monoclinic BeB4O6(OH)2(100) slab (space group P2_1) by r2SCAN => IP 8.7 eV
wurtzite-derived zinc silicon nitride(110) slab by r2SCAN => IP 5.0 eV
LuMnSiO5 (space group C2/c), (100) surface by r2SCAN => IP 6.0 eV
Tl2BaGeTe4 (space group P-421c), (110) surface by r2SCAN => IP 4.5 eV